{"formula": "galena (PbS)", "case": "Al interstitial defect (Al_i)", "xc": "hybrid DFT (HSE06)", "closest aluminum–sulfur distance, charge state +3 [Å]": 2.26}